DFT results

crystal, case, functional, remark, result
a-In-Ga-O (cation ratio In:Ga = 1:1), "O atom (bonded to 3 Ga; 3.21 Å from the defect) at an O vacancy holding two H (charge 0; as two H on metals; the missing O was bonded to 2 In and 1 Ga; nearest metals Ga at 1.7 Å, In at 2.2 Å, In at 2.2 Å, In at 3.6 Å and Ga at 3.7 Å)", LAK on r²SCAN geometries, such values missed their lab check; a learned potential made the glass, ¹⁷O quadrupolar coupling constant C_Q 5.31 MHz
a-Ga-Zn-O (cation ratio Ga:Zn = 5:1), "O atom (bonded to 3 Ga; 2.59 Å from the defect) at interstitial H (charge -1; as H on metal; nearest metals Ga at 1.6 Å, Ga at 1.7 Å, Ga at 2.8 Å, Ga at 3.0 Å and Ga at 3.1 Å)", HSE06 on r²SCAN geometries, such values missed their lab check; a learned potential made the glass; usually not the lowest form at this charge, ¹⁷O quadrupolar coupling constant C_Q 4.77 MHz
amorphous indium gallium zinc oxide with an atomic ratio of In:Ga:Zn = 1:4:1, "O atom (bonded to 1 In and 2 Ga at 1.82 to 2.22 Å), defect-free, quenched sample 4", LAK on r²SCAN geometries, such values missed their lab check; a learned potential made the glass, ¹⁷O quadrupolar coupling constant C_Q 3.97 MHz
amorphous indium gallium zinc oxide with an atomic ratio of In:Ga:Zn = 5:1:6, "O atom (bonded to 2 In and 2 Zn; 2.83 Å from the defect) at an O vacancy with one H 3.3 Å away (charge -1; as H on metal; the missing O was bonded to 2 In and 2 Zn; the metals nearest to the vacant site are In at 1.6 Å, Zn at 1.8 Å, Zn at 2.0 Å, Zn at 2.3 Å and Zn at 3.6 Å)", r2SCAN, "such values missed their lab check; a learned potential made the glass; it may ionize in a larger cell; metals trap two of the electrons, and in HSE06 such forms are almost never as stable as charge +1", ¹⁷O quadrupolar coupling constant C_Q -2.77 MHz; η (EFG) 0.29
a-In-Ga-O (cation ratio In:Ga = 1:5), "O atom (bonded to 3 Ga; 3.42 Å from the defect) at an O vacancy holding one H (charge -1; as H on metal; the missing O was bonded to 3 Ga; nearest metals Ga at 1.7 Å, Ga at 1.8 Å, Ga at 2.2 Å, In at 3.2 Å and Ga at 3.4 Å)", r2SCAN, "such values missed their lab check; a learned potential made the glass; metals trap two of the electrons, and in HSE06 such forms are almost never as stable as charge +1", ¹⁷O quadrupolar coupling constant C_Q 5.02 MHz; η (EFG) 0.70
glassy In2O3, "O atom (bonded to 4 In at 2.10 to 2.49 Å) (the higher in coupling of 2 such), defect-free, quenched sample 6", r²SCAN with semicore states, such values missed their lab check; a learned potential made the glass, ¹⁷O quadrupolar coupling constant C_Q 3.39 MHz
amorphous In-Zn oxide (In:Zn = 1:2), "O atom (bonded to 1 In and 3 Zn; 3.23 Å from the defect) at an O vacancy (charge 0; the missing O was bonded to 1 In and 3 Zn; nearest metals Zn at 1.5 Å, Zn at 1.7 Å, Zn at 1.8 Å, In at 2.8 Å and In at 2.9 Å)", r2SCAN, such values missed their lab check; a learned potential made the glass, ¹⁷O quadrupolar coupling constant C_Q 2.61 MHz; η (EFG) 0.57
a-Ga-Zn-O (cation ratio Ga:Zn = 2:1), "O atom (bonded to 2 Ga and 1 Zn; 3.14 Å from the defect) at an O vacancy holding one H (charge -1; as H on metal; the missing O was bonded to 3 Ga; nearest metals Ga at 1.5 Å, Ga at 1.7 Å, Ga at 2.1 Å, Zn at 3.6 Å and Ga at 3.6 Å)", HSE06 on r²SCAN geometries, such values missed their lab check; a learned potential made the glass; metals trap two of the electrons, ¹⁷O quadrupolar coupling constant C_Q 5.04 MHz
amorphous In-Ga-Zn oxide (In:Ga:Zn = 1:1:4), "O atom (neighbours Zn at 1.97 Å (which has 4 O), Zn at 2.00 Å (4 O), Zn at 2.05 Å (4 O), Zn at 2.16 Å (3 O); 2.59 Å from the defect) at an O vacancy with one H 2.1 Å away (charge -1; as H on metal; the missing O was bonded to 1 Ga and 2 Zn; the metals nearest to the vacant site are Ga at 1.5 Å, Zn at 1.6 Å, Zn at 1.9 Å, Ga at 3.3 Å and Zn at 3.4 Å)", r2SCAN, "such values missed their lab check; a learned potential made the glass; it may ionize in a larger cell; metals trap two of the electrons, and in HSE06 such forms are almost never as stable as charge +1", ¹⁷O quadrupolar coupling constant C_Q 3.29 MHz; η (EFG) 0.81
amorphous In-Ga oxide (In:Ga = 2:1), "O atom (bonded to 2 In and 1 Ga; 2.84 Å from the defect) at interstitial H (charge +1; as a hydroxyl; nearest metals In at 2.3 Å, Ga at 2.4 Å, Ga at 2.7 Å, In at 3.0 Å and In at 3.2 Å)", LAK on r²SCAN geometries, such values missed their lab check; a learned potential made the glass, ¹⁷O quadrupolar coupling constant C_Q 5.30 MHz
amorphous indium gallium zinc oxide with an atomic ratio of In:Ga:Zn = 5:1:3, "O atom (bonded to 3 In and 1 Zn; 3.51 Å from the defect) at interstitial H (charge -1; as a hydroxyl; nearest metals Zn at 2.3 Å, Zn at 2.4 Å, In at 2.5 Å, Zn at 2.7 Å and Ga at 2.8 Å)", r2SCAN, "such values missed their lab check; a learned potential made the glass; the structure isn't a minimum in HSE06; it may ionize in a larger cell; metals trap two of the electrons, and in HSE06 such forms are almost never as stable as charge +1; includes a lasting rearrangement of the glass", ¹⁷O quadrupolar coupling constant C_Q -2.45 MHz; η (EFG) 0.29
amorphous indium gallium zinc oxide with an atomic ratio of In:Ga:Zn = 4:1:1, "O atom (bonded to 3 In and 1 Zn; 3.14 Å from the defect) at interstitial H (charge +1; as a hydroxyl; nearest metals Ga at 2.3 Å, Ga at 2.6 Å, In at 2.7 Å, Zn at 3.2 Å and In at 3.2 Å)", LAK on r²SCAN geometries, such values missed their lab check; a learned potential made the glass, ¹⁷O quadrupolar coupling constant C_Q -2.94 MHz
a-Ga-Zn-O (cation ratio Ga:Zn = 1:5), "O atom (bonded to 1 Ga and 2 Zn; 3.22 Å from the defect) at interstitial H (charge +1; as a hydroxyl; nearest metals Zn at 2.3 Å, Zn at 2.4 Å, Zn at 2.4 Å, Ga at 2.6 Å and Zn at 3.1 Å)", HSE06 on r²SCAN geometries, such values missed their lab check; a learned potential made the glass; includes a lasting rearrangement of the glass, ¹⁷O quadrupolar coupling constant C_Q 4.34 MHz
amorphous In-Ga-Zn oxide (In:Ga:Zn = 2:1:3), "O atom (bonded to 2 In and 1 Ga; 2.95 Å from the defect) at an O vacancy holding one H (charge -1; as H on metal; the missing O was bonded to 2 In, 1 Ga and 1 Zn; nearest metals In at 1.8 Å, In at 2.2 Å, Ga at 2.4 Å, Zn at 2.8 Å and Zn at 3.4 Å)", LAK on r²SCAN geometries, "such values missed their lab check; a learned potential made the glass; it may ionize in a larger cell; metals trap two of the electrons, and in HSE06 such forms are almost never as stable as charge +1; includes a lasting rearrangement of the glass; the sign means little, as η is near 1", ¹⁷O quadrupolar coupling constant C_Q 4.45 MHz
amorphous indium gallium zinc oxide with an atomic ratio of In:Ga:Zn = 1:3:6, "O atom (bonded to 2 Ga and 1 Zn; 3.66 Å from the defect) at an O vacancy (charge 0; the missing O was bonded to 1 Ga and 3 Zn; nearest metals Ga at 1.4 Å, Zn at 1.7 Å, Zn at 1.8 Å, Zn at 2.5 Å and Zn at 3.5 Å)", HSE06 on r²SCAN geometries, such values missed their lab check; a learned potential made the glass, ¹⁷O quadrupolar coupling constant C_Q 6.10 MHz
a-InGaZnO4 obtained at a quenching rate of 3 K ps⁻¹, "O atom (bonded to 1 In and 2 Ga; 2.98 Å from the defect) at an O vacancy with one H 2.1 Å away (charge -1; as H on metal; the missing O was bonded to 2 In, 1 Ga and 1 Zn; the metals nearest to the vacant site are In at 1.3 Å, In at 2.1 Å, Ga at 2.3 Å, Zn at 2.7 Å and Ga at 3.4 Å)", r2SCAN, "such values missed their lab check; a learned potential made the glass; metals trap two of the electrons, and in HSE06 such forms are almost never as stable as charge +1", ¹⁷O quadrupolar coupling constant C_Q 3.81 MHz; η (EFG) 0.45
amorphous In-Zn oxide (In:Zn = 1:1), "O atom (bonded to 2 In and 2 Zn; 3.20 Å from the defect) at interstitial H (charge -1; as a hydroxyl; nearest metals Zn at 2.5 Å, Zn at 2.6 Å, Zn at 2.7 Å, In at 2.9 Å and Zn at 3.2 Å)", r2SCAN, "such values missed their lab check; a learned potential made the glass; it may ionize in a larger cell; metals trap two of the electrons, and in HSE06 such forms are almost never as stable as charge +1", ¹⁷O quadrupolar coupling constant C_Q 2.50 MHz; η (EFG) 0.64
a-Ga-Zn-O (cation ratio Ga:Zn = 1:2), "O atom (bonded to 2 Ga and 1 Zn; 3.00 Å from the defect) at an O vacancy with one H 2.6 Å away (charge -1; as H on metal; the missing O was bonded to 4 Zn; the metals nearest to the vacant site are Zn at 1.5 Å, Zn at 1.6 Å, Zn at 1.8 Å, Zn at 2.1 Å and Zn at 3.5 Å)", r2SCAN, "such values missed their lab check; a learned potential made the glass; metals trap two of the electrons, and in HSE06 such forms are almost never as stable as charge +1", ¹⁷O quadrupolar coupling constant C_Q 5.07 MHz; η (EFG) 0.85
a-In-Ga-O (cation ratio In:Ga = 3:1), "O atom (bonded to 3 In; 2.55 Å from the defect) at an O vacancy with one H 3.6 Å away (charge -1; as H on metal; the missing O was bonded to 3 In and 1 Ga; the metals nearest to the vacant site are Ga at 1.3 Å, In at 1.7 Å, In at 2.6 Å, In at 2.6 Å and In at 3.7 Å)", HSE06 on r²SCAN geometries, "such values missed their lab check; a learned potential made the glass; metals trap two of the electrons, and in HSE06 such forms are almost never as stable as charge +1", ¹⁷O quadrupolar coupling constant C_Q 6.14 MHz
glassy Ga2O3, "O atom (bonded to 3 Ga; 3.46 Å from the defect) at an O vacancy (charge +2; the missing O was bonded to 3 Ga; nearest metals Ga at 2.3 Å, Ga at 2.3 Å, Ga at 2.5 Å, Ga at 3.1 Å and Ga at 3.1 Å)", LAK on r²SCAN geometries, such values missed their lab check; a learned potential made the glass, ¹⁷O quadrupolar coupling constant C_Q 5.87 MHz
amorphous In-Ga-Zn oxide (In:Ga:Zn = 1:3:2), "O atom (bonded to 2 Ga and 1 Zn; 2.66 Å from the defect) at an O vacancy (charge +2; the missing O was bonded to 1 In and 2 Ga; nearest metals In at 2.2 Å, Ga at 2.4 Å, Ga at 2.8 Å, Ga at 2.9 Å and Zn at 3.0 Å)", LAK on r²SCAN geometries, such values missed their lab check; a learned potential made the glass, ¹⁷O quadrupolar coupling constant C_Q 3.26 MHz
amorphous Ga-Zn oxide (Ga:Zn = 1:1), "O atom (bonded to 2 Ga and 1 Zn at 1.84 to 1.97 Å) (the higher in coupling of 2 such), defect-free, quenched sample 3", LAK on r²SCAN geometries, such values missed their lab check; a learned potential made the glass, ¹⁷O quadrupolar coupling constant C_Q 5.60 MHz
amorphous indium gallium zinc oxide with an atomic ratio of In:Ga:Zn = 3:2:1, "O atom (bonded to 2 In and 1 Ga; 3.08 Å from the defect) at an O vacancy (charge +2; the missing O was bonded to 3 In and 1 Ga; nearest metals In at 2.3 Å, In at 2.4 Å, Ga at 2.4 Å, In at 2.5 Å and Ga at 3.7 Å)", HSE06 on r²SCAN geometries, such values missed their lab check; a learned potential made the glass, ¹⁷O quadrupolar coupling constant C_Q 5.46 MHz
amorphous indium gallium zinc oxide with an atomic ratio of In:Ga:Zn = 10:1:1, "O atom (bonded to 4 In; 2.92 Å from the defect) at an O vacancy holding one H (charge -1; as H on metal; the missing O was bonded to 3 In; nearest metals In at 1.8 Å, In at 2.2 Å, In at 2.2 Å, In at 2.9 Å and In at 3.6 Å)", LAK on r²SCAN geometries, "such values missed their lab check; a learned potential made the glass; it may ionize in a larger cell; metals trap two of the electrons, and in HSE06 such forms are almost never as stable as charge +1", ¹⁷O quadrupolar coupling constant C_Q 2.71 MHz
amorphous In-Zn oxide (In:Zn = 5:1), "O atom (bonded to 2 In and 2 Zn; 3.95 Å from the defect) at interstitial H (charge +1; as a hydroxyl; nearest metals In at 2.6 Å, In at 2.6 Å, In at 2.6 Å, In at 2.8 Å and Zn at 2.8 Å)", HSE06 on r²SCAN geometries, "such values missed their lab check; a learned potential made the glass; includes a lasting rearrangement of the glass; the sign means little, as η is near 1", ¹⁷O quadrupolar coupling constant C_Q 2.65 MHz
amorphous indium gallium zinc oxide with an atomic ratio of In:Ga:Zn = 1:1:2, "O atom (neighbours Zn at 1.92 Å (which has 3 O), Ga at 1.93 Å (4 O), Zn at 2.11 Å (5 O), In at 2.17 Å (6 O); 2.55 Å from the defect) at an O vacancy holding one H (charge -1; as H on metal; the missing O was bonded to 1 In, 1 Ga and 2 Zn; nearest metals In at 1.7 Å, Zn at 2.1 Å, Zn at 2.2 Å, Ga at 2.6 Å and Ga at 3.5 Å)", LAK on r²SCAN geometries, "such values missed their lab check; a learned potential made the glass; metals trap two of the electrons, and in HSE06 such forms are almost never as stable as charge +1; the sign means little, as η is near 1", ¹⁷O quadrupolar coupling constant C_Q -1.79 MHz; η (EFG) 0.77
a-In-Zn-O (cation ratio In:Zn = 1:3), "O atom (bonded to 4 Zn at 1.92 to 2.16 Å), defect-free, quenched sample 5", LAK on r²SCAN geometries, such values missed their lab check; a learned potential made the glass, ¹⁷O quadrupolar coupling constant C_Q -2.72 MHz
a-In-Ga-O (cation ratio In:Ga = 1:2), "O atom (bonded to 1 In and 2 Ga; 2.58 Å from the defect) at interstitial H (charge -1; as H on metal; nearest metals In at 1.9 Å, In at 2.0 Å, Ga at 3.2 Å, Ga at 3.2 Å and In at 3.5 Å)", r2SCAN, such values missed their lab check; a learned potential made the glass; usually not the lowest form at this charge; includes a lasting rearrangement of the glass, ¹⁷O quadrupolar coupling constant C_Q 4.84 MHz; η (EFG) 0.54
a-In-Zn-O (cation ratio In:Zn = 1:5), "O atom (bonded to 1 In and 3 Zn; 3.42 Å from the defect) at interstitial H (charge -1; as a hydroxyl; nearest metals Zn at 2.4 Å, Zn at 2.4 Å, In at 2.6 Å, Zn at 2.7 Å and In at 2.9 Å)", HSE06 on r²SCAN geometries, "such values missed their lab check; a learned potential made the glass; it may ionize in a larger cell; metals trap two of the electrons, and in HSE06 such forms are almost never as stable as charge +1", ¹⁷O quadrupolar coupling constant C_Q -2.92 MHz
amorphous In-Zn oxide (In:Zn = 2:1), "O atom (bonded to 3 In and 1 Zn at 1.89 to 2.27 Å), defect-free, quenched sample 7", r²SCAN with semicore states, such values missed their lab check; a learned potential made the glass, ¹⁷O quadrupolar coupling constant C_Q -2.20 MHz
amorphous indium gallium zinc oxide with an atomic ratio of In:Ga:Zn = 2:3:1, "O atom (bonded to 1 In, 1 Ga and 1 Zn; 2.84 Å from the defect) at an O vacancy with one H 3.4 Å away (charge -1; as H on metal; the missing O was bonded to 2 In, 1 Ga and 1 Zn; the metals nearest to the vacant site are In at 1.5 Å, In at 1.8 Å, In at 2.6 Å, In at 2.8 Å and Ga at 3.4 Å)", HSE06 on r²SCAN geometries, "such values missed their lab check; a learned potential made the glass; metals trap two of the electrons, and in HSE06 such forms are almost never as stable as charge +1", ¹⁷O quadrupolar coupling constant C_Q 5.40 MHz
amorphous indium gallium zinc oxide with an atomic ratio of In:Ga:Zn = 1:2:1, "O atom (bonded to 2 In and 2 Zn at 1.96 to 2.22 Å), defect-free, quenched sample 7", LAK on r²SCAN geometries, such values missed their lab check; a learned potential made the glass, ¹⁷O quadrupolar coupling constant C_Q -1.81 MHz